DFT results

[PET-OMAD-S (machine-learned potential)] orthorhombic Re₃Al (Cmcm), C_{Al}, substitution level 1/6: substitution energy E_sub = 2.96 eV
[LDA] baddeleyite (ZrO₂), (010)-oriented surface, 10.5 Å thick (remark: doubtful: it includes the strain energy of another functional's geometry): surface energy σ = 2.70 J m-2 [measured: ZrO2 (monoclinic, P21/c): mean surface energy 3.4 J/m² (surface enthalpy, anhydrous surface, averaged over facets, calorimetry on nanoparticles)]
[PBE+D3(BJ)] monoclinic AlCl₃ (C2/m), nanosheet, 2-layer-thick film: cleavage energy = 0.19 J m-2
[PBE+D3(BJ)] HfVSe4 (P2/m), sheet, 1 layer: ⟨dNN⟩ = 2.559 Å, separation of the outermost nuclei along the surface normal = 3.252 Å, lattice parameter a = 3.536 Å, b = 6.146 Å
[GGA-PBEsol] hexagonal Cs₂TiPCl (P6̄m2): lattice parameter a = 4.252 Å, c-axis length = 11.42 Å, calculated density = 3.529 g cm⁻³, ⟨dNN⟩ = 2.985 Å, shortest interatomic distance = 2.455 Å
[LDA] rammelsbergite (NiAs2) (Pnnm), (010) surface, 8.6 Å film (remark: doubtful: it includes the strain energy of another functional's geometry): surface energy σ = 1.26 J m-2
[PET-MAD-S 1.6 (machine-learned potential)] rhombohedral LiWO₃ (R3̄c): average volume per atom = 10.3 Å3/atom
[PBE+D3(BJ)] Mo2S3Te (P-6m2), Sb substituting for Te, 1 in 6: lattice parameter a = 3.208 Å, c-axis length = 25.13 Å, ⟨dNN⟩ (dopant site, 3-fold coordination) = 2.780 Å, change in average atomic volume = -0.631 %
[MACE-MPA-0 (machine-learned potential)] tetragonal Ag₂ZnSiSe₄ (I4̄): wavenumber of the lowest-lying optical phonon at the Brillouin zone centre (negative if imaginary) = 21.80 cm-1
[GGA-PBE] orthorhombic SnGe₇ (Amm2), Al_{Sn}, substitution level 1/4: DOS within ~0.4 eV of EF = 0.121 states/eV per atom
[MACE-MPA-0+D3(BJ) (machine-learned potential)] trigonal Ga₄Te₃S (P3m1), Bi_{S}, substitution level 1/4: substitution energy E_sub = 1.43 eV
[SevenNet-l3i5 (machine-learned potential)] MgCd2ZnHg2O6 (Cm): enthalpy of formation = -1.04 eV/atom
[HSE06] SnGeO4, (001) film, about 8 Å thick ({101} on the underlying tetragonal axes): EA = 5.99 eV
[LDA] tetragonal CaAg (P4/mmm) (remark: doubtful: it includes the strain energy of another functional's geometry): alloy formation energy referenced to the Fm3̄m phases of calcium and silver = -322.6 meV per atom
[PW91] HfO2 (P42/nmc), (100) surface, 19.5 Å film: EA = 1.81 eV [measured: HfO2 (phase not stated): electron affinity 2.7 eV]
[HSE06@PBE] BiSbSeTe₂, v_{Te}⁰ (site 4 of 4) in a sheet, periodic cell with 20 atoms (remark: doubtful): EA = 4.30 eV
[GGA-PBEsol] TiGeSi (Fdd2), (010) surface, 6.4 Å film: electron work function = 4.03 eV
[GGA-PBEsol] monoclinic Pb₃Se₂Te (010) (P2₁/m), 6.6 Å thick: ⟨dNN⟩ = 2.814 Å, separation of the film's two opposite outermost atomic planes = 4.553 Å, shortest interatomic distance = 2.651 Å
[GGA-PBEsol] trigonal TaNbC₂ (101̄0) (P3̄m1), 16.2 Å thick: surface energy σ = 2.25 J m-2
[GGA-PBE] tetragonal NbTiO₄ (100) (I4̄m2), 3.9 Å thick: DOS within ~0.2 eV of EF = 0.444 states/eV per atom
[r²SCAN] rhombohedral MgZn₂O₃ (R3), Cu_{Zn} (site 2 of 2), substitution level 1/8: total spin moment ms of the cell = 0.999 μB, largest local spin magnetic moment μ_spin = 0.688 μB
[HSE06@PBE] tetragonal Ga₂PAs (100) (P4̄m2), 17.7 Å thick: IP = 5.42 eV
[LDA] RuIr, (0001) thin film, t_film ≈ 9 Å, surface ∥ parent {0001}_hex, Ag replacing the outermost Ir (remark: doubtful: the average over energy may be far from the value at the Fermi level itself, and can even change the other way): DOS within ~0.2 eV of EF = 0.882 states/eV per atom
[r2SCAN+SOC] MgTe (Fm-3m), (110) surface, 16.7 Å film (remark: doubtful: it includes the strain energy of another functional's geometry): surface energy σ = 0.54 J m-2